Calculated properties

r²SCAN run on LaF3 [Pnma] finished: K_0 = 99 GPa; vs expt.: LaF3 (tysonite, P-3c1): bulk modulus = 104.9 GPa
r²SCAN run on Cu13Se2S5 [P2_1, monoclinic] finished: K_0 = 75 GPa